According to PBEsol+DMFT, TiVMo2N2 (Imm2, #44) has a largest lasting moment of a d shell in the paramagnet of 0.166 μB, a largest instantaneous moment of a d shell of 1.776 μB and a mass enhancement of the quasiparticles of 1.200. At the DFT (r2SCAN) level, BeZn3Te4 (P-43m, #215) (ε_biax = +0.75% in the (111) plane) shows a lowest optical phonon at the zone centre (negative if imaginary) of 60.33 cm⁻¹, a mean electronic relative permittivity of 7.592, a long-wavelength refractive index (mean over directions) of 2.755 and a birefringence (extraordinary less ordinary index) of -0.015. At the HLE16 level, Cs2BaCl4 (I4/mmm) (remark: doubtful) shows a mean electron mass of 1.25 m_e. According to EAM (force field), PdNi5 (P-6m2, #187) has a bulk modulus of 150 GPa. At the SCAN0 level, LiInSeTe (R3m, #160) shows a computed band gap of 2.8 eV. According to DFT-LDA, NaYIn2Br6 (R3, #146) (strained +5.4% in shear between [0001] and [11-20]) has a computed band gap of 3.2 eV. At the DFT (r2SCAN) level, Zr6Zn2P (P-62m, #189) shows a density of 6.587 g/cm³, a mean distance to the nearest neighbour of 2.791 Å, a lattice constant a of 7.437 Å, a lattice constant c of 3.731 Å and a mean distance from the Zn site to its 9 nearest neighbours of 2.899 Å. At the DFT (r2SCAN) level, ZrNi2Si2 (I4/mmm, #139) shows a resistivity from phonons at 300 K (in the basal plane) of 16.12 μΩ cm, a resistivity from phonons at 300 K (along c) of 8.730 μΩ cm, an electron-phonon coupling constant λ of 0.299 and an electrons' mean free path at 300 K of 8.451 nm. At the vdW-DF3-opt2 level, Ge3Si5 (I-42m, #121) shows a computed band gap of 0.5 eV. Experimentally, CaGeO3 (perovskite, Pnma) has a static permittivity of 25 (approximate, decompressed high-pressure phase, infrared reflectivity). According to DFT (r2SCAN), calcium metagermanate (Pm-3m, #221) (lattice parameters set to CaSiO3 values) has a static permittivity of 18. At the r2SCAN+rVV10 level, vanadium ditelluride (P-6m2, #187) shows a largest spin moment on one atom of 1.263 μB. According to DFT (PBEsol), Be2ZnCdSe4 (I-4, #82) has a hole mass (harmonic mean over directions) of 0.328 m_e, a shear modulus (Hill average) of 33.34 GPa, a Young's modulus (Hill average) of 85.91 GPa, a highest zone-centre vibration of the computed cell of 514.5 cm⁻¹, an energy of mixing from BeCdSe2 and BeZnSe2 in the I-42d structure of 8.900 meV/atom and a Poisson's ratio (Hill average) of 0.289. At the DFT (r2SCAN) level, AlNi2 (I4/mmm, #139) shows a lowest optical phonon at the zone centre (negative if imaginary) of 205.1 cm⁻¹. According to PET-OMAD-S (machine-learned potential), InGaAl3N5 (R3m, #160) (ε_biax = -1.5% in the (0001) plane) has a mean lattice thermal conductivity at 300 K of 83.52 W/(m K), a lattice thermal conductivity across the c axis at 300 K of 108.9 W/(m K) and a mean lattice thermal conductivity at 300 K with a single isotope of each element of 85.96 W/(m K). According to rev-vdW-DF2, K3Rh3Te5Se (Cm, #8) (remark: doubtful: it includes the strain energy of another functional's geometry) has an energy of mixing from KRhSe2 and KRhTe2 in the R-3m structure of 7.782 meV/atom. According to DFT (PBEsol), CaBeZn2S4 (P3m1) has a computed smallest direct gap of 2.256 eV.